Hf8Al4CN3 in P-3m1 | PET-OMat-S (machine-learned potential) | lowest zone-centre optic mode frequency (negative when imaginary) 34.53 cm-1